r2SCAN run on Sc2Mg2Cu3 (R-3m) finished: 3d-projected electron count per Sc site in the occupied bands = 2.1, barycentre of the filled part of the Sc 3d band referenced to the Fermi energy = -1.92 eV, 3d-projected electron count per Cu site in the occupied bands = 9.7, barycentre of the filled part of the Cu 3d band referenced to the Fermi energy = -3.48 eV
r2SCAN run on BaCuPu2N4 (No. 63) finished: 5p-projected electron count per Ba site in the occupied bands = 5.9, barycentre of the filled part of the Ba 5p band referenced to the Fermi energy = -12.83 eV, 3d-projected electron count per Cu site in the occupied bands = 9.4, barycentre of the filled part of the Cu 3d band referenced to the Fermi energy = -3.09 eV, 6d-projected electron count per Pu site in the occupied bands = 1.7, barycentre of the filled part of the Pu 6d band referenced to the Fermi energy = -3.26 eV
r2SCAN run on Ni6CuZn2 (No. 12) finished: 3d-projected electron count per Ni site in the occupied bands = 8.9, barycentre of the filled part of the Ni 3d band referenced to the Fermi energy = -1.83 eV, 3d-projected electron count per Cu site in the occupied bands = 9.8, barycentre of the filled part of the Cu 3d band referenced to the Fermi energy = -3.06 eV, 3d-projected electron count per Zn site in the occupied bands = 10, barycentre of the filled part of the Zn 3d band referenced to the Fermi energy = -7.35 eV
r2SCAN run on ordered TiPtGe0.5Si0.5 (No. 6) finished: 4p-projected electron count per Ge site in the occupied bands = 3.2, germanium 4p band centre (filled states only, valence band top at zero) = -3.00 eV, 3p-projected electron count per Si site in the occupied bands = 3.1, silicon 3p band centre (filled states only, valence band top at zero) = -3.07 eV
r2SCAN run on Hf2FeIr2CuGa2 (No. 115) finished: 3d-projected electron count per Cu site in the occupied bands = 9.7, barycentre of the filled part of the Cu 3d band referenced to the Fermi energy = -3.54 eV, 4s-projected electron count per Ga site in the occupied bands = 1.1, barycentre of the filled part of the Ga 4s band referenced to the Fermi energy = -7.61 eV, 4p-projected electron count per Ga site in the occupied bands = 2.5, barycentre of the filled part of the Ga 4p band referenced to the Fermi energy = -3.78 eV
r2SCAN run on La2Zn2Si (C2/m) finished: 5d-projected electron count per La site in the occupied bands = 2.4, barycentre of the filled part of the La 5d band referenced to the Fermi energy = -1.61 eV, 4f-projected electron count per La site in the occupied bands = 0.1, barycentre of the filled part of the La 4f band referenced to the Fermi energy = -1.34 eV, 3d-projected electron count per Zn site in the occupied bands = 9.9, barycentre of the filled part of the Zn 3d band referenced to the Fermi energy = -7.25 eV
r²SCAN+U run on CeYAc2O6 (No. 14) finished: 6d-projected electron count per Ac site in the occupied bands = 1.1, actinium 6d band centre (filled states only, valence band top at zero) = -4.78 eV, 5f-projected electron count per Ac site in the occupied bands = 0.4, actinium 5f band centre (filled states only, valence band top at zero) = -4.26 eV, 2p-projected electron count per O site in the occupied bands = 4.8, oxygen 2p band centre (filled states only, valence band top at zero) = -4.33 eV
r2SCAN run on ThCd2Sn (No. 123) finished: 5s-projected electron count per Sn site in the occupied bands = 1.5, barycentre of the filled part of the Sn 5s band referenced to the Fermi energy = -7.23 eV, 5p-projected electron count per Sn site in the occupied bands = 3.0, barycentre of the filled part of the Sn 5p band referenced to the Fermi energy = -2.43 eV
r2SCAN run on VFeRh4Zn2 (No. 123) finished: 3d-projected electron count per V site in the occupied bands = 3.8, barycentre of the filled part of the V 3d band referenced to the Fermi energy = -2.93 eV, 3d-projected electron count per Fe site in the occupied bands = 6.4, barycentre of the filled part of the Fe 3d band referenced to the Fermi energy = -4.12 eV, 4d-projected electron count per Rh site in the occupied bands = 8.5, barycentre of the filled part of the Rh 4d band referenced to the Fermi energy = -3.12 eV
r2SCAN run on Ca8Rh2Zn (Cm) finished: 4d-projected electron count per Rh site in the occupied bands = 9.1, barycentre of the filled part of the Rh 4d band referenced to the Fermi energy = -1.89 eV, 3d-projected electron count per Zn site in the occupied bands = 10, barycentre of the filled part of the Zn 3d band referenced to the Fermi energy = -7.22 eV
r2SCAN run on Ca2Ni4PtGe3 (No. 115) finished: 4p-projected electron count per Ge site in the occupied bands = 3.3, barycentre of the filled part of the Ge 4p band referenced to the Fermi energy = -3.44 eV
r2SCAN run on VCrIrSi (No. 216) finished: 3p-projected electron count per Si site in the occupied bands = 2.9, barycentre of the filled part of the Si 3p band referenced to the Fermi energy = -5.15 eV
r²SCAN+rVV10 run on Ba2AgTe4 (No. 115) finished: 4d-projected electron count per Ag site in the occupied bands = 9.9, barycentre of the filled part of the Ag 4d band referenced to the Fermi energy = -3.98 eV, 5p-projected electron count per Ba site in the occupied bands = 6.0, barycentre of the filled part of the Ba 5p band referenced to the Fermi energy = -12.99 eV, 5s-projected electron count per Te site in the occupied bands = 1.9, barycentre of the filled part of the Te 5s band referenced to the Fermi energy = -10.50 eV
r2SCAN run on RbBaGaF6 (No. 163) finished: 4p-projected electron count per Ga site in the occupied bands = 0.6, gallium 4p band centre (filled states only, valence band top at zero) = -2.56 eV, 2p-projected electron count per F site in the occupied bands = 5.7, fluorine 2p band centre (filled states only, valence band top at zero) = -1.13 eV
r2SCAN run on HoAu4 (No. 87) finished: 5d-projected electron count per Ho site in the occupied bands = 2.4, barycentre of the filled part of the Ho 5d band referenced to the Fermi energy = -3.37 eV, 5d-projected electron count per Au site in the occupied bands = 9.7, barycentre of the filled part of the Au 5d band referenced to the Fermi energy = -4.65 eV
r2SCAN run on La3Rh6Sb2 (No. 229) finished: 5s-projected electron count per Sb site in the occupied bands = 1.5, barycentre of the filled part of the Sb 5s band referenced to the Fermi energy = -9.84 eV, 5p-projected electron count per Sb site in the occupied bands = 3.3, barycentre of the filled part of the Sb 5p band referenced to the Fermi energy = -3.50 eV
r2SCAN run on AgIn2Sn (No. 164) finished: 5s-projected electron count per Sn site in the occupied bands = 1.4, barycentre of the filled part of the Sn 5s band referenced to the Fermi energy = -7.33 eV, 5p-projected electron count per Sn site in the occupied bands = 2.7, barycentre of the filled part of the Sn 5p band referenced to the Fermi energy = -3.15 eV
r2SCAN run on Zr5Ru4Ag (P4/mmm) finished: 4d-projected electron count per Zr site in the occupied bands = 2.9, barycentre of the filled part of the Zr 4d band referenced to the Fermi energy = -2.70 eV, 4d-projected electron count per Ru site in the occupied bands = 7.4, barycentre of the filled part of the Ru 4d band referenced to the Fermi energy = -2.77 eV, 4d-projected electron count per Ag site in the occupied bands = 9.7, barycentre of the filled part of the Ag 4d band referenced to the Fermi energy = -5.43 eV
r2SCAN run on Sr3Ga10GeO20 (C2/m) finished: 4s-projected electron count per Ga site in the occupied bands = 0.5, gallium 4s band centre (filled states only, valence band top at zero) = -5.45 eV, 4p-projected electron count per Ga site in the occupied bands = 0.8, gallium 4p band centre (filled states only, valence band top at zero) = -3.18 eV, 4s-projected electron count per Ge site in the occupied bands = 0.6, germanium 4s band centre (filled states only, valence band top at zero) = -7.16 eV
r2SCAN run on CrCo2InC (No. 123) finished: 3d-projected electron count per Cr site in the occupied bands = 5.1, barycentre of the filled part of the Cr 3d band referenced to the Fermi energy = -2.54 eV, 3d-projected electron count per Co site in the occupied bands = 7.8, barycentre of the filled part of the Co 3d band referenced to the Fermi energy = -2.18 eV, 5s-projected electron count per In site in the occupied bands = 1.2, barycentre of the filled part of the In 5s band referenced to the Fermi energy = -7.09 eV
r2SCAN run on Ni3RhPd (P-1) finished: 3d-projected electron count per Ni site in the occupied bands = 8.7, barycentre of the filled part of the Ni 3d band referenced to the Fermi energy = -2.17 eV, 4d-projected electron count per Rh site in the occupied bands = 8.3, barycentre of the filled part of the Rh 4d band referenced to the Fermi energy = -3.00 eV, 4d-projected electron count per Pd site in the occupied bands = 9.3, barycentre of the filled part of the Pd 4d band referenced to the Fermi energy = -3.55 eV
r2SCAN run on YCu2 (P6/mmm) finished: 4d-projected electron count per Y site in the occupied bands = 2.2, barycentre of the filled part of the Y 4d band referenced to the Fermi energy = -2.37 eV, 3d-projected electron count per Cu site in the occupied bands = 9.7, barycentre of the filled part of the Cu 3d band referenced to the Fermi energy = -3.26 eV
r²SCAN+U run on CdMn2SnO6 (No. 146) finished: 4d-projected electron count per Cd site in the occupied bands = 9.9, cadmium 4d band centre (filled states only, valence band top at zero) = -7.49 eV, 3d-projected electron count per Mn site in the occupied bands = 4.9, manganese 3d band centre (filled states only, valence band top at zero) = -3.79 eV, 5s-projected electron count per Sn site in the occupied bands = 0.6, tin 5s band centre (filled states only, valence band top at zero) = -7.38 eV
r2SCAN run on Ni5GeSb (No. 123) finished: 3d-projected electron count per Ni site in the occupied bands = 8.9, barycentre of the filled part of the Ni 3d band referenced to the Fermi energy = -2.14 eV, 4s-projected electron count per Ge site in the occupied bands = 1.5, barycentre of the filled part of the Ge 4s band referenced to the Fermi energy = -10.27 eV, 4p-projected electron count per Ge site in the occupied bands = 3.2, barycentre of the filled part of the Ge 4p band referenced to the Fermi energy = -5.06 eV